Calculations on Mg substituting for Ag in AuAg2Sn [P4/mmm] (1 in 16) with DFT-r2SCAN (remark: doubtful) yield a substitutional energy of -0.84 eV.
With DFT-PBEsol, we obtain for Co substituting for Ti in TiAu4 [C2/m] (1 in 6) a substitutional energy of 2.41 eV.
Calculations on Co_Fe in Nb2V3Fe [R-3m] (on 1 of 4 sublattice sites) with DFT-HSE06 (remark: doubtful: it includes the strain energy of another functional's geometry) yield a substitutional energy of -0.39 eV.
Calculations on Mo substituting for Zr in MnFeZrSi2 [I-4m2] (1 in 5) with DFT (LDA) (remark: doubtful: it includes the strain energy of another functional's geometry) yield a substitutional energy of 2.77 eV.